Relaxed structures from a DFT study of interstitial H near the interface of GeO2 on Ge(111)

They can include metastable forms and reference structures, such as a clean host or a free molecule. Learned potentials proposed many of the starting structures, and made any amorphous part.

A periodic cell (Ge119H5O64, charge +1), relaxed in HSE06:
188
Lattice="12.0419 0 0 -2.007 10.4286 0 0.332 0.7601 27.855" pbc="T T T"
Ge 6.182 3.708 0.818
Ge 4.123 0.195 0.856
Ge 2.088 3.673 0.921
Ge 4.128 7.255 0.87
Ge 0.029 7.193 1.019
Ge 11.963 0.326 1.055
Ge 10.061 3.751 1.098
Ge 8.215 7.246 1.151
Ge 8.153 0.353 1.288
Ge 4.139 2.546 1.607
Ge 2.121 6.055 1.633
Ge 6.114 6.055 1.615
Ge 0.013 9.562 1.624
Ge 0.062 2.624 1.826
Ge 4.097 9.516 1.762
Ge 8.068 2.662 1.979
Ge 10.136 6.028 1.965
Ge 8.091 9.518 2
Ge 4.139 2.56 4.109
Ge 2.109 6.042 4.123
Ge 6.128 6.049 4.119
Ge 0.081 9.549 4.136
Ge 4.112 9.536 4.218
Ge 0.101 2.596 4.263
Ge 8.101 2.659 4.384
Ge 10.151 6.043 4.382
Ge 8.118 9.524 4.402
Ge 4.116 4.882 4.942
Ge 2.122 1.424 4.997
Ge 2.082 8.364 4.978
Ge 6.098 1.421 5.052
Ge 10.121 1.452 5.087
Ge 0.141 4.894 5.085
Ge 8.082 4.964 5.143
Ge 6.079 8.332 5.059
Ge 10.156 8.383 5.112
Ge 4.118 4.873 7.414
Ge 2.127 1.409 7.47
Ge 6.117 1.417 7.498
Ge 10.131 1.436 7.518
Ge 0.131 4.868 7.525
Ge 2.1 8.348 7.457
Ge 6.099 8.336 7.514
Ge 8.091 4.928 7.581
Ge 10.146 8.367 7.565
Ge 4.123 0.242 8.281
Ge 8.123 0.24 8.287
Ge 0.095 0.279 8.304
Ge 2.146 3.718 8.314
Ge 6.076 3.729 8.335
Ge 10.115 3.756 8.315
Ge 0.112 7.178 8.316
Ge 4.088 7.162 8.296
Ge 8.103 7.232 8.399
Ge 2.15 10.663 10.726
Ge 6.14 10.657 10.738
Ge 10.133 10.716 10.749
Ge 2.165 3.719 10.779
Ge 6.067 3.714 10.797
Ge 10.105 3.749 10.76
Ge 4.109 7.138 10.761
Ge 0.115 7.153 10.753
Ge 8.097 7.209 10.868
Ge 0.112 9.505 11.396
Ge 8.08 2.548 11.523
Ge 0.104 2.633 11.513
Ge 4.141 9.459 11.512
Ge 10.128 6.053 11.615
Ge 8.142 9.55 11.636
Ge 4.108 2.498 11.697
Ge 2.107 6.02 11.657
Ge 6.074 6.004 11.703
Ge 0.125 9.46 13.78
Ge 0.131 2.674 13.944
Ge 4.205 9.391 13.949
Ge 8.082 2.548 13.958
Ge 2.086 6.027 14.146
Ge 10.1 6.025 14.071
Ge 8.183 9.559 14.113
Ge 4.092 2.408 14.212
Ge 6.061 5.925 14.205
Ge 1.952 1.261 14.706
Ge 10.154 1.541 14.666
Ge 2.108 8.425 14.722
Ge 10.228 8.371 14.747
Ge 6.178 1.211 14.807
Ge 8.123 4.811 14.832
Ge 6.217 8.291 14.858
Ge 3.986 4.715 15.024
Ge 0.046 4.939 14.961
O 10.182 2.195 16.349
H 8.307 4.712 16.341
O 1.378 0.995 16.385
O 6.425 0.553 16.514
O 10.66 8.52 16.495
O 1.912 8.862 16.468
O 6.528 8.349 16.637
O 3.738 4.39 16.767
O 4.08 7.286 17.193
Ge -1.184 10.043 17.3
Ge 0.286 5.269 17.435
O 6.283 5.682 17.656
Ge 2.509 7.823 17.721
O 6.444 2.929 17.799
Ge 5.713 7.324 17.776
Ge 7.05 1.319 17.907
Ge 10.311 1.454 17.892
O 1.493 6.461 17.903
O 9.275 10.45 17.929
O 1.159 3.843 18.058
Ge 2.9 3.807 18.159
O 8.681 1.005 18.359
O 3.334 2.126 18.428
O 10.958 5.768 18.408
O -0.011 9.921 18.593
Ge 6.833 4.389 18.663
O 8.556 4.372 18.76
O 10.882 2.631 19.035
O 2.784 8.547 19.281
Ge 2.542 0.928 19.42
Ge 9.568 5.633 19.414
O 8.631 7.117 19.376
O 5.906 7.889 19.415
O 6.408 0.559 19.461
O 3.461 4.745 19.53
H 7.127 0.794 20.2
O 1.23 1.532 20.34
O 6.172 4.293 20.268
Ge 7.413 7.914 20.325
Ge 3.153 9.898 20.25
O 7.913 9.585 20.392
Ge 11.851 2.487 20.475
O 1.767 10.86 20.556
Ge 4.54 4.538 20.863
O 0.294 4.017 21.11
O 9.836 5.233 21.076
O 8.064 1.232 21.173
Ge 7.612 10.854 21.526
O 10.834 1.641 21.624
O 0.056 6.759 21.676
O 4.039 9.625 21.702
O 4.565 6.006 21.782
O 4.162 3.207 21.91
O 7.165 7.176 21.888
H 7.624 1.515 21.981
Ge 11.343 5.196 21.962
O -0.072 9.53 22.455
Ge 5.811 6.609 22.841
Ge 0.516 7.936 22.855
O 2.25 7.901 22.92
O 2.014 1.929 23.119
O 7.419 10.118 23.062
Ge 3.649 8.858 23.248
Ge 3.369 2.966 23.44
H 11.119 4.844 23.409
O 5.023 7.904 23.704
Ge -0.33 10.75 23.686
O 6.309 5.378 24.001
O 2.82 4.461 24.145
O 10.048 10.797 24.116
Ge 8.601 9.871 24.312
O -0.219 7.547 24.381
O 8.876 8.17 24.467
O 3.512 10.052 24.489
O 4.482 2.229 24.568
O 0.737 10.417 25.038
Ge 2.344 11.068 25.297
O 10.255 3.078 25.625
O 9.225 5.695 25.689
O 2.178 6.702 25.718
O 7.783 10.54 25.663
Ge 2.93 5.129 25.753
Ge 6.173 5.504 25.762
Ge 0.453 6.892 25.838
Ge 8.563 7.285 25.932
O -0.111 5.262 26.028
O 6.846 7.063 26.164
O 4.523 5.571 26.258
Ge 10.212 1.563 26.506
Ge 10.36 4.61 26.501
O 6.839 4.33 26.885
O 2.336 4.085 27.007
O 2.748 11.145 26.959
O 0.077 7.992 27.108
O 11.799 1.323 27.205
H 4.434 8.139 27.204
O 9.099 8.186 27.302
O 8.78 1.673 27.478

A periodic cell (Ge119H5O64, net moment 1 μB), relaxed in HSE06:
188
Lattice="12.0419 0 0 -2.007 10.4286 0 0.332 0.7601 27.855" pbc="T T T"
Ge 6.164 3.66 0.821
Ge 4.159 0.216 0.864
Ge 4.09 7.205 0.877
Ge 11.889 0.273 0.982
Ge 2.087 3.601 0.961
Ge -0.026 7.13 0.987
Ge 10.078 3.725 1.143
Ge 8.114 0.212 1.173
Ge 8.163 7.25 1.219
Ge -0.007 9.536 1.502
Ge 2.077 6.002 1.607
Ge 6.083 6.009 1.617
Ge 4.139 2.522 1.693
Ge 0.052 2.551 1.827
Ge 4.061 9.454 1.804
Ge 8.073 2.55 1.862
Ge 10.092 6.008 1.99
Ge 8.058 9.508 2.056
Ge 2.075 6.011 4.099
Ge 6.092 6.003 4.116
Ge 0.056 9.518 4.063
Ge 4.118 2.535 4.164
Ge 4.086 9.488 4.245
Ge 0.084 2.546 4.263
Ge 8.083 2.569 4.295
Ge 10.113 6.007 4.396
Ge 8.098 9.501 4.442
Ge 2.098 1.375 5.002
Ge 4.075 4.862 4.956
Ge 2.039 8.329 4.965
Ge 6.083 1.379 5.059
Ge 10.101 1.425 5.1
Ge 0.117 4.859 5.066
Ge 8.047 4.883 5.098
Ge 6.06 8.286 5.067
Ge 10.147 8.355 5.104
Ge 4.077 4.861 7.417
Ge 2.098 1.383 7.476
Ge 6.099 1.397 7.501
Ge 10.107 1.425 7.527
Ge 0.118 4.857 7.504
Ge 8.06 4.886 7.544
Ge 2.064 8.332 7.451
Ge 6.072 8.306 7.514
Ge 10.129 8.348 7.56
Ge 4.098 0.225 8.282
Ge 12.109 0.256 8.314
Ge 2.114 3.698 8.327
Ge 6.038 3.716 8.321
Ge 10.105 3.756 8.287
Ge 4.052 7.147 8.3
Ge 0.088 7.16 8.329
Ge 6.097 10.642 8.28
Ge 8.082 7.198 8.373
Ge 10.106 3.773 10.718
Ge 2.124 10.662 10.729
Ge 6.117 10.651 10.721
Ge 2.134 3.718 10.801
Ge 6.029 3.718 10.777
Ge 4.071 7.135 10.762
Ge 0.092 7.152 10.771
Ge 8.067 7.197 10.848
Ge 10.105 10.703 10.759
Ge 8.08 2.574 11.411
Ge 0.091 9.505 11.423
Ge 0.067 2.622 11.518
Ge 4.117 9.457 11.505
Ge 10.098 6.062 11.624
Ge 8.106 9.535 11.636
Ge 4.081 2.495 11.71
Ge 2.079 6.024 11.698
Ge 6.041 6.004 11.697
Ge 8.086 2.613 13.805
Ge 0.098 9.483 13.814
Ge 0.065 2.658 13.948
Ge 4.171 9.437 13.935
Ge 10.065 6.05 14.084
Ge 8.123 9.554 14.117
Ge 4.071 2.428 14.232
Ge 6.016 5.942 14.205
Ge 2.031 6.068 14.2
Ge 1.91 1.289 14.725
Ge 6.238 1.302 14.696
Ge 10.066 1.534 14.659
Ge 8.084 4.821 14.798
Ge 10.187 8.404 14.761
Ge 2.096 8.487 14.77
Ge -0.01 4.913 14.949
Ge 6.151 8.303 14.88
Ge 3.939 4.739 15.035
O 6.957 0.839 16.266
O 9.941 2.138 16.336
H 8.249 4.628 16.301
O 1.259 1.057 16.378
O 10.603 8.589 16.499
O 2.086 9.049 16.48
O 6.428 8.309 16.655
O 3.727 4.34 16.758
O 3.992 7.198 17.275
Ge -1.297 10.116 17.323
Ge 0.218 5.294 17.389
O 1.306 6.654 17.414
O 6.285 5.634 17.661
Ge 2.452 7.89 17.74
Ge 5.641 7.252 17.798
Ge 7.002 1.305 17.925
Ge 10.174 1.487 17.919
O 9.126 10.461 17.894
O 6.327 2.907 17.996
Ge 2.913 3.878 18.21
O 1.185 4.042 18.168
O 10.895 5.851 18.326
O 3.207 2.187 18.493
O 8.598 1.207 18.611
O -0.121 9.994 18.6
Ge 6.82 4.383 18.75
O 4.005 10.578 18.723
O 11.037 2.704 18.815
O 8.549 4.418 18.877
O 8.581 7.207 19.314
Ge 9.55 5.752 19.401
O 5.822 7.768 19.443
O 2.483 8.406 19.389
Ge 2.482 0.952 19.496
O 3.541 4.861 19.523
Ge 3.142 9.886 20.055
Ge 7.342 7.937 20.301
O 7.643 9.644 20.336
O 1.131 1.49 20.438
Ge 11.791 2.528 20.379
O 6.183 4.413 20.374
O 1.771 10.861 20.521
Ge 4.536 4.61 20.922
O 0.293 4.028 21.04
O 9.981 5.56 21.063
O 10.485 1.873 21.339
O 4.101 9.573 21.449
O 0.481 6.701 21.718
H 4.809 10.207 21.662
Ge 7.873 10.717 21.676
O 3.994 3.234 21.849
Ge -0.559 5.287 21.911
O 7.209 7.162 21.863
O 4.559 5.986 21.976
O 6.3 10.905 22.411
O 0.261 9.459 22.602
O 9.123 9.916 22.578
Ge 5.899 6.629 22.885
Ge 0.874 7.857 22.945
O 2.58 7.93 23.218
O 2.123 1.776 23.349
H 11.189 4.916 23.342
H 6.312 11.014 23.369
Ge 3.409 2.94 23.452
O 5.355 8.002 23.795
Ge 0.075 10.567 23.933
O 6.434 5.368 24.028
O 2.748 4.383 24.188
Ge 9.156 9.77 24.29
O -0.081 7.42 24.353
Ge 3.776 8.511 24.398
O 4.675 2.375 24.529
O 8.788 8.107 24.568
O 4.016 10.291 24.559
O -1.35 10.292 24.872
O 7.948 10.843 24.944
O 1.315 10.321 25.142
Ge 4.791 0.822 25.336
O 9.926 3.067 25.761
Ge 2.928 4.998 25.802
Ge 6.19 5.433 25.763
Ge 0.397 6.709 25.845
O -0.161 5.064 25.94
O 9.211 5.741 25.898
O 2.128 6.545 25.932
Ge 8.49 7.307 26.062
O 4.517 5.549 26.183
O 6.799 6.976 26.325
Ge 10.083 1.434 26.352
Ge 10.316 4.563 26.583
O 6.786 4.226 26.893
O 5.048 1.077 27.022
O 2.405 3.926 27.062
O -0.138 7.749 27.113
O 11.622 1.279 27.167
H 4.385 8.122 27.207
O 8.679 0.958 27.262
O 8.931 8.355 27.363

A periodic cell (Ge119H5O64, charge -1), relaxed in HSE06:
188
Lattice="12.0419 0 0 -2.007 10.4286 0 0.332 0.7601 27.855" pbc="T T T"
Ge 4.197 0.155 0.8
Ge 6.175 3.643 0.836
Ge 4.101 7.198 0.872
Ge 11.906 0.301 0.974
Ge 2.081 3.605 0.972
Ge -0.02 7.136 0.975
Ge 10.071 3.749 1.149
Ge 8.133 0.211 1.185
Ge 8.159 7.256 1.218
Ge 0.012 9.543 1.48
Ge 4.142 2.487 1.63
Ge 2.085 6.006 1.6
Ge 6.088 6 1.614
Ge 0.047 2.573 1.842
Ge 4.085 9.443 1.813
Ge 8.087 2.549 1.873
Ge 10.098 6.027 1.99
Ge 8.085 9.516 2.051
Ge 0.075 9.522 4.044
Ge 4.134 2.517 4.114
Ge 2.088 6.014 4.088
Ge 6.106 5.998 4.111
Ge 4.111 9.485 4.248
Ge 0.088 2.55 4.268
Ge 8.099 2.567 4.301
Ge 10.123 6.015 4.394
Ge 8.121 9.502 4.438
Ge 4.088 4.848 4.934
Ge 2.115 1.379 4.982
Ge 2.058 8.331 4.955
Ge 6.094 1.379 5.05
Ge 10.114 1.424 5.104
Ge 0.13 4.866 5.062
Ge 8.062 4.885 5.096
Ge 6.084 8.28 5.063
Ge 10.171 8.361 5.101
Ge 4.098 4.86 7.399
Ge 2.089 8.338 7.437
Ge 2.124 1.392 7.455
Ge 6.118 1.403 7.49
Ge 10.13 1.428 7.525
Ge 0.136 4.863 7.5
Ge 8.083 4.889 7.539
Ge 6.099 8.306 7.506
Ge 10.158 8.356 7.554
Ge 4.118 0.231 8.269
Ge 0.098 0.266 8.302
Ge 2.136 3.704 8.318
Ge 6.059 3.722 8.316
Ge 10.126 3.759 8.288
Ge 4.075 7.149 8.288
Ge 0.117 7.168 8.322
Ge 6.117 10.644 8.261
Ge 8.112 7.202 8.367
Ge 10.128 3.775 10.72
Ge 2.149 10.673 10.712
Ge 6.146 10.656 10.695
Ge 10.145 10.719 10.742
Ge 2.162 3.73 10.792
Ge 6.054 3.73 10.772
Ge 4.101 7.146 10.754
Ge 0.134 7.16 10.761
Ge 8.104 7.203 10.839
Ge 8.098 2.568 11.405
Ge 0.123 9.513 11.417
Ge 0.098 2.636 11.516
Ge 4.145 9.477 11.486
Ge 10.142 6.071 11.611
Ge 8.146 9.551 11.6
Ge 4.107 2.503 11.699
Ge 2.115 6.031 11.704
Ge 6.073 6.021 11.693
Ge 8.111 2.597 13.798
Ge 0.138 9.496 13.808
Ge 0.104 2.68 13.949
Ge 4.209 9.477 13.911
Ge 10.122 6.057 14.069
Ge 8.179 9.579 14.069
Ge 4.101 2.444 14.219
Ge 6.061 5.969 14.201
Ge 2.071 6.082 14.213
Ge 10.109 1.55 14.65
Ge 1.94 1.299 14.724
Ge 6.256 1.32 14.748
Ge 8.132 4.825 14.731
Ge 10.223 8.411 14.742
Ge 2.147 8.509 14.749
Ge 6.2 8.356 14.82
Ge 3.994 4.753 15.025
Ge 0.034 4.924 14.984
H 8.362 4.58 16.212
O 9.954 2.147 16.323
O 6.848 0.856 16.364
O 1.264 1.051 16.364
O 10.6 8.592 16.489
O 2.158 9.093 16.454
O 6.458 8.498 16.589
O 3.839 4.304 16.738
O 4.091 7.234 17.216
O 6.46 5.794 17.32
O 1.452 6.657 17.275
Ge -1.306 10.119 17.317
Ge 0.339 5.321 17.433
Ge 5.752 7.354 17.699
Ge 2.55 7.915 17.688
Ge 10.205 1.529 17.92
O 9.118 10.476 17.872
Ge 7.011 1.39 18.003
O 6.405 3.032 17.984
Ge 3.05 3.835 18.209
O 1.327 4.085 18.202
O 3.247 2.115 18.435
Ge 7.054 4.577 18.429
O 8.789 4.548 18.462
O 11.158 5.988 18.49
O 8.632 1.292 18.625
O -0.144 9.987 18.603
O 11.13 2.723 18.787
O 4.082 10.695 18.919
Ge 9.667 5.785 19.347
O 8.669 7.223 19.324
O 2.56 8.425 19.334
O 5.908 7.819 19.356
Ge 2.488 0.939 19.486
O 3.751 4.765 19.504
O 6.542 5.042 20.013
Ge 3.138 9.888 20.115
Ge 7.387 7.908 20.304
O 1.193 1.547 20.449
Ge 11.821 2.544 20.392
O 7.701 9.615 20.367
O 1.721 10.795 20.558
Ge 5.01 4.524 20.693
O 9.899 5.368 21.006
O 5.322 2.865 21.074
O 0.294 4.049 21.063
O 10.503 1.842 21.284
O 4.045 9.526 21.533
H 4.617 2.536 21.662
O 0.226 6.789 21.665
Ge 7.915 10.691 21.709
Ge -0.638 5.271 21.911
O 7.196 7.194 21.883
O 4.72 5.673 21.963
O 9.184 9.932 22.638
O 6.411 10.855 22.557
O 0.141 9.528 22.721
Ge 5.895 6.58 22.882
Ge 0.703 7.896 22.919
O 2.421 7.882 23.135
Ge 3.789 8.96 23.172
H 11.11 4.905 23.34
H 8.561 0.774 23.446
Ge 3.133 2.818 23.388
O 5.115 7.929 23.65
O 1.704 1.724 23.851
O 6.481 5.459 24.12
O 2.531 4.346 24.227
Ge -0.131 10.488 24.185
O -0.125 7.313 24.342
Ge 9.022 9.711 24.338
O 3.786 10.263 24.324
O 8.35 8.133 24.573
O 4.318 2.3 24.784
O 7.956 10.966 24.921
O 10.558 9.855 25.089
Ge 4.619 0.699 25.324
O 1.184 10.113 25.285
O 9.857 3.126 25.807
Ge 2.832 4.927 25.795
Ge 6.105 5.39 25.828
O 9.194 5.813 25.876
Ge 0.425 6.715 25.858
O -0.187 5.084 25.983
O 2.136 6.536 26.031
Ge 8.341 7.304 26.084
O 4.452 5.357 26.272
Ge 10.088 1.494 26.363
O 6.691 6.911 26.488
Ge 10.278 4.632 26.592
O 6.816 4.2 26.92
O 3.134 11.13 26.998
O 2.284 3.914 27.115
O -0.164 7.742 27.124
O 11.632 1.347 27.171
H 4.406 8.113 27.212
O 8.711 0.95 27.282
O 8.859 8.364 27.351

A periodic cell (Ge119H5O64, charge -1), relaxed in HSE06:
188
Lattice="12.0419 0 0 -2.007 10.4286 0 0.332 0.7601 27.855" pbc="T T T"
Ge 4.201 0.23 0.711
Ge 6.199 3.686 0.858
Ge 4.12 7.223 0.866
Ge 11.918 0.329 0.965
Ge 2.103 3.64 0.974
Ge 0.004 7.176 0.978
Ge 8.15 0.252 1.179
Ge 10.09 3.776 1.16
Ge 8.185 7.296 1.224
Ge 0.033 9.585 1.463
Ge 4.162 2.524 1.642
Ge 2.102 6.039 1.611
Ge 6.112 6.041 1.626
Ge 0.068 2.598 1.839
Ge 4.082 9.49 1.752
Ge 8.104 2.582 1.893
Ge 10.121 6.059 1.991
Ge 8.097 9.553 2.056
Ge 0.088 9.552 4.04
Ge 4.143 2.539 4.128
Ge 2.099 6.035 4.099
Ge 6.117 6.027 4.121
Ge 4.104 9.517 4.208
Ge 0.102 2.573 4.27
Ge 8.111 2.593 4.319
Ge 10.137 6.041 4.397
Ge 8.126 9.53 4.443
Ge 4.1 4.872 4.943
Ge 2.123 1.4 4.996
Ge 2.066 8.356 4.955
Ge 6.103 1.398 5.055
Ge 10.128 1.448 5.118
Ge 0.139 4.886 5.072
Ge 8.074 4.912 5.107
Ge 6.079 8.314 5.055
Ge 10.179 8.387 5.102
Ge 4.103 4.871 7.41
Ge 2.093 8.35 7.444
Ge 2.124 1.401 7.473
Ge 6.121 1.41 7.499
Ge 10.137 1.442 7.541
Ge 0.141 4.874 7.511
Ge 6.098 8.324 7.508
Ge 8.089 4.904 7.552
Ge 10.16 8.369 7.561
Ge 4.12 0.238 8.282
Ge 8.129 0.229 8.279
Ge 0.098 0.272 8.327
Ge 2.14 3.714 8.331
Ge 6.064 3.73 8.324
Ge 10.129 3.771 8.306
Ge 0.117 7.178 8.333
Ge 4.079 7.16 8.3
Ge 8.111 7.216 8.38
Ge 10.129 3.777 10.741
Ge 2.144 10.668 10.726
Ge 6.147 10.66 10.716
Ge 2.163 3.727 10.806
Ge 6.054 3.726 10.782
Ge 4.1 7.145 10.77
Ge 0.126 7.159 10.776
Ge 10.135 10.71 10.774
Ge 8.102 7.202 10.862
Ge 8.097 2.572 11.43
Ge 0.119 9.508 11.443
Ge 0.097 2.632 11.532
Ge 4.145 9.478 11.499
Ge 10.14 6.065 11.648
Ge 8.132 9.542 11.645
Ge 4.107 2.495 11.711
Ge 2.109 6.03 11.715
Ge 6.069 6.012 11.712
Ge 8.106 2.595 13.827
Ge 0.126 9.475 13.837
Ge 4.205 9.464 13.925
Ge 0.103 2.658 13.964
Ge 10.126 6.03 14.116
Ge 8.149 9.549 14.127
Ge 4.094 2.424 14.231
Ge 6.055 5.936 14.224
Ge 2.062 6.067 14.224
Ge 1.934 1.278 14.747
Ge 10.102 1.533 14.667
Ge 6.251 1.309 14.766
Ge 8.128 4.813 14.791
Ge 10.21 8.39 14.775
Ge 2.146 8.495 14.761
Ge 6.16 8.308 14.87
Ge 3.97 4.726 15.043
Ge 0.047 4.886 15.027
O 9.958 2.156 16.331
H 8.313 4.602 16.285
O 6.857 0.887 16.384
O 1.23 1.028 16.372
O 10.566 8.581 16.519
O 2.229 9.101 16.456
O 6.306 8.384 16.647
O 3.649 4.196 16.699
O 1.213 6.797 17.243
O 3.949 7.064 17.309
Ge -1.325 10.105 17.349
O 6.336 5.663 17.441
Ge 0.318 5.31 17.486
Ge 2.46 7.892 17.702
Ge 5.62 7.22 17.763
Ge 10.194 1.54 17.93
O 9.099 10.481 17.896
Ge 6.991 1.362 18.044
O 6.289 2.946 18.169
Ge 3.062 3.815 18.292
O 3.102 2.075 18.432
O 1.376 4.273 18.422
O 8.64 4.454 18.525
O 11.034 5.896 18.456
O 8.626 1.284 18.637
O -0.159 9.953 18.629
Ge 6.886 4.514 18.666
O 11.151 2.734 18.776
O 4.111 10.6 18.937
Ge 9.558 5.697 19.335
O 8.596 7.162 19.301
O 5.811 7.769 19.392
O 2.474 8.399 19.354
Ge 2.435 0.912 19.54
O 4.038 4.58 19.478
Ge 3.105 9.845 20.113
O 6.479 4.986 20.25
Ge 7.319 7.836 20.286
O 7.645 9.55 20.331
Ge 11.769 2.501 20.407
O 1.081 1.427 20.483
O 1.731 10.814 20.564
Ge 4.9 4.138 20.992
O 9.843 5.342 21.006
O 10.385 1.807 21.209
H 5.724 2.866 21.18
O 0.223 3.96 21.179
O 4.012 9.487 21.538
Ge 7.847 10.643 21.646
O 0.216 6.72 21.669
O 3.398 3.274 21.755
Ge 11.326 5.236 21.922
O 7.2 7.227 21.913
O 4.747 5.494 22.14
O 0.135 9.48 22.613
O 9.161 9.97 22.59
O 6.37 10.785 22.553
Ge 5.933 6.499 22.867
Ge 0.698 7.851 22.885
O 2.404 7.859 23.163
Ge 3.817 8.883 23.163
H 8.544 0.743 23.422
Ge 3.108 2.909 23.384
H 11.007 4.953 23.367
O 1.797 1.745 23.534
O 5.118 7.844 23.651
Ge -0.108 10.514 24.007
O 6.64 5.486 24.154
O 2.556 4.339 24.25
Ge 9.023 9.78 24.291
O 3.84 10.177 24.349
O 4.468 2.266 24.351
O -0.139 7.379 24.35
O 8.445 8.179 24.578
O 7.941 11 24.912
O -1.464 10.055 24.981
Ge 4.665 0.735 25.175
O 1.177 10.248 25.161
O 9.907 3.171 25.788
Ge 2.884 5 25.799
Ge 6.194 5.44 25.831
Ge 0.44 6.762 25.848
O 9.254 5.869 25.899
O -0.138 5.125 26.016
O 2.164 6.587 25.96
Ge 8.4 7.362 26.091
O 4.517 5.395 26.197
Ge 10.1 1.535 26.349
O 6.751 6.965 26.507
Ge 10.314 4.664 26.605
O 5.066 0.995 26.854
O 6.851 4.243 26.945
O 2.355 3.962 27.097
O -0.096 7.817 27.109
O 11.643 1.373 27.159
H 4.418 8.104 27.201
O 8.718 1.018 27.273
O 8.91 8.42 27.363

A periodic cell (Ge119H4O64), relaxed in r2SCAN:
187
Lattice="12.0419 0 0 -2.007 10.4286 0 0.332 0.7601 27.855" pbc="T T T"
Ge 4.136 0.195 0.811
Ge 6.192 3.714 0.81
Ge 4.138 7.263 0.848
Ge 2.094 3.676 0.901
Ge 11.979 0.325 1.04
Ge 0.033 7.204 0.996
Ge 10.068 3.752 1.089
Ge 8.226 7.247 1.142
Ge 8.175 0.362 1.266
Ge 4.145 2.546 1.582
Ge 2.127 6.063 1.601
Ge 6.121 6.062 1.6
Ge 0.029 9.569 1.61
Ge 4.11 9.527 1.736
Ge 0.07 2.625 1.814
Ge 8.077 2.665 1.973
Ge 10.147 6.03 1.953
Ge 8.105 9.521 1.988
Ge 4.145 2.561 4.093
Ge 2.119 6.051 4.096
Ge 6.135 6.054 4.108
Ge 0.091 9.557 4.128
Ge 4.121 9.544 4.198
Ge 0.11 2.602 4.254
Ge 8.11 2.662 4.378
Ge 10.162 6.048 4.37
Ge 8.127 9.528 4.391
Ge 4.12 4.886 4.929
Ge 2.129 1.43 4.998
Ge 6.104 1.425 5.048
Ge 2.092 8.37 4.969
Ge 10.13 1.456 5.088
Ge 0.156 4.904 5.073
Ge 8.091 4.97 5.135
Ge 6.086 8.337 5.052
Ge 10.165 8.388 5.108
Ge 4.118 4.879 7.405
Ge 2.133 1.418 7.477
Ge 6.122 1.423 7.497
Ge 10.139 1.44 7.522
Ge 0.148 4.883 7.513
Ge 6.102 8.34 7.509
Ge 2.107 8.356 7.454
Ge 8.099 4.937 7.574
Ge 10.153 8.373 7.565
Ge 4.128 0.248 8.288
Ge 8.128 0.241 8.292
Ge 0.102 0.281 8.318
Ge 2.151 3.728 8.33
Ge 6.078 3.74 8.327
Ge 10.134 3.772 8.298
Ge 0.12 7.188 8.327
Ge 4.09 7.165 8.301
Ge 8.107 7.24 8.402
Ge 10.132 3.771 10.736
Ge 2.156 10.669 10.736
Ge 6.139 10.66 10.745
Ge 2.168 3.729 10.805
Ge 6.071 3.727 10.789
Ge 4.105 7.141 10.771
Ge 0.122 7.164 10.771
Ge 10.138 10.714 10.767
Ge 8.095 7.22 10.876
Ge 0.124 9.513 11.432
Ge 0.104 2.632 11.53
Ge 8.107 2.574 11.464
Ge 4.139 9.457 11.538
Ge 10.129 6.067 11.627
Ge 4.118 2.505 11.71
Ge 2.106 6.031 11.704
Ge 6.071 6.012 11.715
Ge 8.139 9.556 11.664
Ge 0.134 9.475 13.822
Ge 8.115 2.596 13.871
Ge 0.111 2.655 13.963
Ge 4.189 9.418 13.981
Ge 10.092 6.043 14.088
Ge 4.111 2.424 14.23
Ge 6.044 5.942 14.224
Ge 2.059 6.048 14.213
Ge 8.163 9.563 14.152
Ge 1.961 1.281 14.729
Ge 6.254 1.277 14.75
Ge 10.121 1.544 14.698
Ge 8.11 4.823 14.819
Ge 10.226 8.393 14.77
Ge 2.105 8.452 14.813
Ge 6.194 8.3 14.905
Ge 3.969 4.723 15.046
Ge 0.012 4.909 14.97
O 6.854 0.703 16.341
H 8.29 4.659 16.322
O 1.374 1.035 16.41
O 10.068 2.19 16.378
O -1.351 8.537 16.512
O 1.951 8.912 16.557
O 6.54 8.29 16.678
O 3.759 4.305 16.771
O 4.064 7.281 17.249
Ge -1.195 10.074 17.326
Ge 0.237 5.185 17.44
O 6.26 5.605 17.642
O 1.517 6.371 17.634
Ge 5.706 7.26 17.817
Ge 2.478 7.786 17.797
Ge 10.243 1.441 17.931
O 9.227 10.437 17.889
Ge 7.025 1.213 17.988
O 6.333 2.818 18.006
O 1.151 3.8 18.098
Ge 2.899 3.8 18.188
O 8.665 1.008 18.531
O 3.331 2.132 18.517
O 10.985 5.776 18.472
O -0.032 9.929 18.622
Ge 6.814 4.333 18.706
O 8.552 4.335 18.73
O 4.102 10.476 18.884
O 10.921 2.645 18.998
Ge 9.543 5.601 19.422
O 8.616 7.093 19.372
Ge 2.545 0.914 19.498
O 3.472 4.813 19.509
O 5.882 7.799 19.466
O 2.521 8.296 19.464
Ge 3.132 9.791 20.133
O 6.193 4.438 20.334
Ge 7.411 7.906 20.345
O 1.203 1.483 20.417
O 7.909 9.572 20.396
Ge 11.817 2.453 20.49
O 1.781 10.79 20.596
Ge 4.531 4.595 20.869
O 0.287 3.991 21.119
O 9.812 5.207 21.09
O 7.96 1.257 21.295
Ge 7.474 10.874 21.501
H 7.248 0.648 21.559
O 10.742 1.64 21.602
O 4.09 9.611 21.598
O 0.058 6.743 21.654
O 4.497 6.042 21.832
O 4.108 3.232 21.875
O 7.177 7.156 21.916
Ge 11.333 5.179 21.959
O -0.138 9.525 22.422
Ge 5.791 6.637 22.845
Ge 0.51 7.946 22.817
O 2.246 7.947 22.898
O 7.421 10.027 23.02
O 1.994 1.953 23.121
Ge 3.661 8.909 23.172
Ge 3.349 3.004 23.425
H 11.117 4.854 23.413
O 5.012 7.947 23.712
Ge -0.343 10.757 23.657
O 6.279 5.39 24.007
O 2.803 4.514 24.124
O 10.044 10.827 24.138
Ge 8.601 9.865 24.262
O -0.213 7.542 24.357
O 3.534 10.144 24.385
O 8.921 8.164 24.457
O 4.436 2.301 24.61
O 0.751 10.398 24.994
Ge 2.346 11.092 25.246
O 10.303 3.081 25.603
O 7.789 10.526 25.641
Ge 2.939 5.146 25.748
O 9.238 5.691 25.674
O 2.201 6.733 25.748
Ge 6.177 5.516 25.763
Ge 0.466 6.916 25.822
Ge 8.585 7.292 25.921
O -0.085 5.278 26.051
O 6.861 7.077 26.175
O 4.53 5.57 26.302
Ge 10.246 1.551 26.468
Ge 10.378 4.61 26.493
O 6.867 4.333 26.878
O 2.772 11.096 26.919
O 2.336 4.074 26.986
O 0.071 8.034 27.083
O 11.836 1.308 27.18
H 4.452 8.149 27.184
O 9.125 8.196 27.297
O 8.822 1.7 27.462
